r²SCAN+rVV10 with HSE06 band edges gives the Al_Mo defect in 2H-molybdenum ditelluride (P6_3/mmc) (remark: this method missed its lab check) a highest thermodynamically stable charge state of 1 e.
DLPNO-CCSD(T)/CBS//B3LYP-D4 plus ωB97M-V/SMD solvation predicts that the aqueous oxidation of the Si-Si bond of Si(SiH3)F2-SiH3 (a cluster model of silicon) by H2O2 with F⁻ (extra explicit H2O: 3, etchant: 1 M and preassociated, oxidation: multistep) (remark: this method missed its lab check) has a free energy of activation ΔG_act (25 °C, max. rise from reactants or any prior minimum, even off-path) of 43.6 kJ mol⁻¹ and a lg(k/s⁻¹) per bond from Eyring theory at 25 °C and c(preassociated etchant) = 1 mol/L of 5.2.
HSE06 gives Hf on Ba's site in tetragonal BaTiO3 (P4mm) (remark: the perfect host is probably unstable at 0 K; a further charge may be stable) a highest thermodynamically stable charge state of 2 e and a minimum stable charge state of 0.00 e.
HSE06 ΔSCF on HSE06+D3(BJ) geometries predicts that the mean line of the regular O atoms inside the SnO in a stack of a-Al2O3/SnO(001) (remark: one small model of the interface) has an O 1s core-level energy below the SnO valence band maximum, with one-point calibration to experiment of 530.23 eV.